Formula & Space group & System & Method & Remark & Result \\
\hline
W (110), bare & - & reaction Si2Cl6 → Si(SiCl3)Cl2* + Cl* at a full inhibitor layer of (dimethylamino)trimethylsilane (bound by SiMe3(NMe2) → SiC5H14N* + ½ H2; 2.0 per nm²), 1.48 nm² supercell, gas pressure 10 Pa & transition-state theory on rev-vdW-DF2//r²SCAN+rVV10 & not checked against measurements; from a constrained structure, not a true saddle; the inhibitors move aside, over an unknown barrier; the top may be a constrained point on the way into the layer; with estimated vibrations & Arrhenius parameter Ea for the rate constant from the adsorbed state at 400 °C 1.04 eV; log10 of the first-order rate constant for reaction of the adsorbed species, in s⁻¹, at 400 °C 4.5; log10 of the reactive sticking probability at 400 °C -10.3 \\
the Rh vacancy on fcc Rh(331) & - & in a larger cell of 180 sites, ideal cut & GGA-PBEsol & not checked against measurements & formation energy referenced to the bulk 0.61 eV \\
InGaZnO4 & P2/m, No. 10 & nearest-neighbor Li_Zn–Sn_Ga pair, cation-ordered structure, lowest-energy configuration for each charge state & HSE & the pair may not be bound; the supercell may bias an open shell's anisotropy; a charge isn't stable at this strain; not checked against measurements & strain-induced shift in formation energy under +2% in-plane biaxial strain on (001), q = +2, EF = E_VBM 139 meV \\
gas-phase ion-pair formation e⁻ + AuMe2 → AuMe⁺ + CH3⁻ + e⁻ & - & - & PBE0-D3(BJ)//ωB97X-D3(BJ) & not checked against measurements & thermochemical onset at 0 K 10.52 eV \\
interstitial F in amorphous Ga-Zn oxide (Ga:Zn = 2:1) & - & at a site where it rests at charge -1 as a fluoride ion, with F bonded to Ga at 1.99 Å, Zn at 2.07 Å, Zn at 2.40 Å, Fermi level at the conduction band minimum, against ½F2 & HSE & a learned potential made the glass; not checked against measurements; one site in one model & defect formation energy E^f[X^q] for q = -1 -3.57 eV \\
a free-standing (110) film of 4 cation layers cut from rutile (P42/mnm) SnO2 & - & 2×1 cell, with 2 × (O replaced by 2 F) on each face per 43 Å² cell & r²SCAN+rVV10 & not checked against measurements & mean cation–fluorine bond length for 1-fold coordinated surface fluorine 1.90 angstrom; mean Bader charge on surface fluorine atoms coordinated to 1 cation -0.69 e; mean cation–F bond length for 2-coordinate F at the surface 2.08 angstrom; average Bader charge of surface F_2c -0.72 e; mean cation–O bond length for 3-coordinate O at the surface 2.07 angstrom; average Bader charge of surface O_3c -1.29 e \\
otherwise H-covered 4H-SiC(0001) with bilayer steps & - & reaction N2(g) → N2* (addition to dangling bonds; one N atom bonds to each site) at an atom of a step's edge and the lower terrace's nearest (bare C and bare Si), 2.62 nm² cell & r²SCAN+rVV10 & one of the step's bonds has already formed & zero-point correction to E_ads before reaction 0.09 eV \\
first transition state in the aqueous cleavage of the Si-O bond of Si(OSi(OH)3)F2-OSi(OH)3 (a cluster model of SiO2) by water & - & 3 further explicit waters, in pure water, associative path; at this point: Si-O forms & ωB97M-V/SMD//B3LYP-D4 & - & Si(central)–O(leaving) Wiberg index 0.73; IAO partial charge of the central Si 2.03 e; leaving-oxygen IAO charge -1.02 e; Si-O WBO (bond being formed) 0.22 \\